the reaction CH3C(CH2)NH2* → CH2C(CH2)NH2* + H* on Al-terminated NiAl(100) was studied in rev-vdW-DF2 (remark: not checked against measurements), where its reaction energy (each species adsorbed separately) equals 0.18 eV.

TiO2 in the rutile structure with Lu on 1 of the Ti sites and F on 1 of the O sites in 16 formula units (lowest arrangement found, stress-free, space group Cm) was studied in r2SCAN+rVV10 (remark: not checked against measurements; the rutile cell can't hold a distortion that may lower it), where its effective coordination number of Lu equals 6, its largest displacement of Lu from its ideal site equals 0.09 Å, its largest displacement of O from its ideal site equals 0.22 Å and its largest displacement of F from its ideal site equals 0.14 Å.

Within r2SCAN ΔSCF on r2SCAN+rVV10 geometries, a surface Hf atom (bonded to 6 O; 2.3 Å below the adsorbate-free surface's top heavy atom) beside intact adsorbed Hf(NMe2)4 on hydroxyl-covered m-HfO2(-111) with terminal OH at 2.3/nm², bridging OH at 2.3/nm² and H2O at 2.3/nm² (coverage 0.76 per nm²) (remark: its lab check passed, but had no case like this; at best metastable, as a reacted form is lower; a bond of the surface opens; less sure for a transition metal in a compound) is found to have a core-level Hf 4f7/2 binding-energy shift (relative to the substrate's own line) of 0.05 eV, an initial-state part of the Hf 4f7/2 shift (relative to the substrate's own line) of 0.04 eV and a final-state (screening) part of the Hf 4f7/2 shift (relative to the substrate's own line) of 0.01 eV.

An O atom (neighbours In at 2.06 Å (which has 4 O), In at 2.21 Å (6 O), In at 2.24 Å (5 O), In at 2.25 Å (6 O); 2.52 Å from the defect) at an O vacancy (charge +2; the missing O was bonded to 3 In and 1 Zn; nearest metals Zn at 2.2 Å, In at 2.4 Å, In at 2.5 Å, In at 2.6 Å and In at 3.0 Å) in amorphous In-Ga-Zn-O (In:Ga:Zn = 5:1:3) was studied in r2SCAN (remark: not checked against measurements; a learned potential made the glass; without the cell's charged background, about 0.2 eV higher per unit of positive charge; with the core hole its sign may differ), where its initial-state O 1s binding-energy shift (relative to its element's mean in the defect-free film) equals 0.40 eV and its initial-state O 1s binding-energy shift (relative to the same atom without the defect) equals 0.54 eV.

Within PBE0-D3(BJ)/SMD//B3LYP-D4 with no outer waters, the reaction [Ta(C2O4)2(OH)2(H2O)]⁻ + C2H2O4 ⇌ [Ta(C2O4)3(H2O)2]⁻ + H2O in aqueous solution (ligand, in any protonation state: oxalate) (remark: not checked against measurements, and ωB97M-V/SMD's mean absolute error on binding constants is 9.3 log units) is found to have a log10 of the equilibrium constant at 25 °C of -0.3.

The Mg_Si–v_C complex in 4H-SiC (4H polytype, charge -1, Cs symmetry, local vibrational mode: the 2nd highest of 3, mostly of atoms other than the defect's Mg, in a phonon gap) was studied in PBEsol at r2SCAN's lattice (remark: its lab check passed, but had no case like this), where its harmonic wavenumber equals 683 cm-1.

the first transition state of HF-induced aqueous scission of the Si-Si bond in SiH2(SiH3)-SiH3, a silicon cluster model (2 further explicit waters, etchant at 1 mol/L, associative path; at this point: Si-F forms and 2 H transfers) was studied in ωB97M-V/SMD//B3LYP-D4, where its Si-Si Wiberg bond order (bond to the leaving group) equals 0.96, its intrinsic atomic orbital charge on the central Si equals 0.57 e, its intrinsic atomic orbital charge on the leaving Si equals 0.31 e and its Si-F Wiberg bond order (forming bond) equals 0.34.

Within PBEsol, a random distribution of F on the Rh sublattice of Rh (Fm-3m, no. 225) (2.9 per 100 lattice sites) (remark: many defects may have changed form on relaxing) is found to have a typical distance from F to the nearest F of 3.93 Å, a typical distance from F to the nearest Rh of 2.27 Å and a typical distance from Rh to the nearest Rh of 2.65 Å.